Q: What does rev-vdW-DF2 give for the reaction CH4* → CH3* + H* on Ru(0001) precovered with 6.9 CH3 per nm² (1.02 nm² cell) (remark: this method missed its lab check on clean surfaces' barriers)?
A: The intrinsic activation energy of the surface step, from the adsorbed reactant is 0.76 eV, the E_a,rev (from separately adsorbed products) is 0.54 eV, the transition-state energy referenced to the vapour-phase reactant is 0.60 eV and the change in transition-state energy from the clean surface, with both energies relative to the gas is 0.08 eV.

Q: What does r2SCAN on r2SCAN+rVV10 geometries give for two Sc atoms substituting for Al, paired, at the 180° domain wall on (101̄0) in wurtzite AlN (zigzag inversion domain boundary (IDB*), charge state q = 0, defect at fractional coordinates (0.333, 0.667, 0) and (-0.667, -0.333, 0) of the non-polar parent cell, one defect per 93 Å² of wall, planar wall motion) (remark: not checked against measurements)?
A: The largest overall uphill energy for the domain wall to get past the defect, easier of the two directions is 3.209 eV, the overall DW propagation barrier across the defect site (harder direction) is 3.266 eV and the barrier to domain-wall motion in the defect-free reference, same wall area is 3.110 eV.

Task: estimate the r2SCAN meta-GGA result for carbon at the Σ9 (114)[11̄0] symmetric tilt grain boundary in bcc molybdenum (areal solute density 1/0.84 nm⁻²) (remark: only its sign was checked against measurements).
Answer: Δ(2γ_int) per solute atom in the Rice-Wang model, solute in the as-cleaved position (negative = embrittling) 0.49 eV and change in the Griffith work of interfacial separation due to the solute (solute left at the site where cleavage finds it) 0.09 J/m²

Q: What does transition-state theory on r2SCAN+rVV10 give for the reaction Hf(NEtMe)4 → Hf(NEtMe)3* + NEtMe* (opening one of the surface's Si-Si bonds; Hf(NEtMe)4 = tetrakis(ethylmethylamido)hafnium) on Si(100)-(2×1) with two H per dimer, one on each dimer atom (1.18 nm² supercell, gas pressure 10 Pa) (remark: this method missed its lab check on sticking probabilities; crowded by its periodic images; the product can fall back, so it assumes a further step that takes 1 s; with estimated vibrations)?
A: The log10 of the net rate per site in s⁻¹ at 150 °C, for this reaction in the absence of competing ones is -14.9, the log10 of the net rate per site in s⁻¹ at 250 °C, for this reaction in the absence of competing ones is -15.1, the log10 of the net rate per site in s⁻¹ at 350 °C, for this reaction in the absence of competing ones is -15.3 and the log10 of the net rate per site in s⁻¹ at 450 °C, for this reaction in the absence of competing ones is -15.4.

Q: What does rev-vdW-DF2 give for In adatom on free-standing 1L 1H-TaS₂ with one top-face S atom exchanged for O (in its adsorbed configuration, reached from the upper face)?
A: The Bader effective charge of In, positive for electron loss is 0.77 e, the Hirshfeld atomic spin moment, In is 0.00 Bohr magnetons, the total magnetic moment is 0 Bohr magnetons, the shortest In–O distance d_min is 2.40 angstrom and the shortest In–Ta distance d_min is 3.55 angstrom.

Q: What does transition-state theory on r2SCAN+rVV10 give for a single Ag adatom at a densely packed step edge of Cu(100) (remark: this method missed its lab check on barriers; the prefactor is assumed, and may be tenfold off)?
A: The frequency per pathway of exchange descent at the step edge at 25 °C is 0.60 s⁻¹, the frequency per pathway of exchange descent at the step edge at 100 °C is 200 s⁻¹, the frequency per pathway of exchange descent at the step edge at 250 °C is 160000 s⁻¹ and the frequency per pathway of exchange descent at the step edge at 400 °C is 6.2e+06 s⁻¹.

Task: estimate the harmonic transition-state theory on RPBE//rev-vdW-DF2 result for the reaction Al(dmap)(CH3)2* → Al(CH3)2* + dmap* on Al-terminated θ-CuAl2(001) (dmap: 1-dimethylamino-2-propoxide).
Answer: log10(k_1/s⁻¹), forward step, T = 200 °C 1.2, log10(k_1/s⁻¹), forward step, T = 300 °C 3.1, log10(k_1/s⁻¹), forward step, T = 400 °C 4.5, 300 °C reverse rate constant per site at unit coverages, log10(k/s⁻¹) 5.0 and log10 of the fraction of gas-phase collisions with the surface that lead to reaction at 300 °C -14.5

Task: estimate the LDA on r2SCAN+rVV10 geometries result for a T-phase (P42/nmc) HfO₂ (101) film with 6 layers of metal ions and vacuum on both sides (orientation referred to a 3.6 Å × 3.6 Å × 5.2 Å cell, uncovered faces, each 45 Å² cell containing 2 Y in place of central-layer Hf plus 1 O vacancy) (remark: not checked against measurements; the doped film is only metastable).
Answer: solution energy relative to bixbyite Y₂O₃ and monoclinic HfO₂ -0.208 eV per Y and magnitude of the change in the vacuum-level step ΔE_vac due to doping 0.37 eV

Task: estimate the DFT (PBEsol) result for a surface Si vacancy on Si-terminated HfSi₂(021) (C49 structure) (topmost atoms moved to the most favorable positions found, as-cut periodicity retained) (remark: the same calculation in r2SCAN missed its lab check on pure metals' adatoms).
Answer: E_m (∥ [100]) 0.40 eV and ΔE_f + ΔE_m for diffusive transport along [100], stoichiometric crystal at 300 °C 1.22 eV

Q: What does HSE06-D3(BJ)//r2SCAN+rVV10 give for the etch step (*O)3Si(SH) + HCl(g) → (*O)2SiCl(SH) + *OH (HCl breaking the Si-O back bond) on α-cristobalite SiO₂(101) slab terminated by 4.9 single Si–OH groups per nm² of surface (computational cell spanning 1.63 nm² in the surface plane) (remark: not checked against measurements)?
A: The reactant adsorption energy (negative if bound) is -0.44 eV, the E(product) − E(separated reactants) is 0.93 eV and the product energy relative to the separated reactants at the best site found is 0.08 eV.

Task: estimate the r2SCAN meta-GGA result for interstitial H next to interstitial O in HfZrO4 (Pc) (an ordered alloy, in its lowest form at each charge) (remark: not checked against measurements).
Answer: algebraically smallest eigenvalue of P_ij, the elastic dipole tensor, in the +1 charge state with E_F at the valence-band edge (positive if the crystal expands) 3.7 eV, intermediate principal double-force moment of the defect (elastic dipole, positive = expansive), charge +1, Fermi level at the top of the valence band 9.8 eV and largest principal value of the elastic dipole tensor in charge state +1 with the Fermi level at the VBM (positive for lattice expansion) 18.9 eV

Q: What does binary-encounter-Bethe (BEB) theory on Hartree-Fock orbitals with an ωB97M-V threshold give for gaseous WHF4 (name: tetrafluorohydridotungsten) (remark: not checked against measurements; Hartree-Fock's electronic state may differ from DFT's)?
A: The electron-impact total ionization cross section (TICS) at 70 eV is 7.04 Å², the electron-impact total ionization cross section (TICS) at 100 eV is 7.63 Å², the electron-impact total ionization cross section (TICS) at 200 eV is 7.10 Å², the electron-impact total ionization cross section (TICS) at 500 eV is 4.74 Å² and the electron-impact total ionization cross section (TICS) at 1000 eV is 3.03 Å².